First-principles data

When a GaScN<sub>2</sub>(10-10) slab (space group R-3m) (3.6 Å slab) is calculated with GAM, the valence band maximum below the vacuum level is 4.2 eV. We ran HSE06 hybrid DFT on a layered RhLiO<sub>2</sub>(11-20) slab (space group R-3m) (6.1 Å slab) and found that its valence band maximum below the vacuum level is 5.1 eV. When a Hg<sub>3</sub>CdSe<sub>2</sub>Te<sub>2</sub>(11-20) slab (space group R3m) (8.9 Å slab) is calculated with HSE12, the valence band maximum below the vacuum level is 5.8 eV. We ran DFT (PBEsol) on a GaMgNO(100) slab (space group Pca2<sub>1</sub>) (14.0 Å slab) and found that its valence band maximum below the vacuum level is 5.1 eV. We ran r²SCAN+D3(BJ) on a Cd<sub>2</sub>Mg<sub>2</sub>S<sub>3</sub>Te(11-20) slab (space group P3m1) (6.3 Å slab) and found that its valence band maximum below the vacuum level is 5.8 eV. When a 2D form of MoW<sub>2</sub>Ta<sub>2</sub>S<sub>10</sub> (space group Cm) (layer number N = 1) is calculated with N12, the valence band maximum below the vacuum level is 5.6 eV. When a 2D form of SbSeCl (space group P6<sub>3</sub>mc) (layer number N = 1) is calculated with r²SCAN+D3(BJ) (remark: doubtful), the valence band maximum below the vacuum level is 6.8 eV. When the (001) surface of NiV2O6 (space group C2/c) (5.3 Å film) is calculated with r²SCAN+rVV10, the valence band maximum below the vacuum level is 8.2 eV.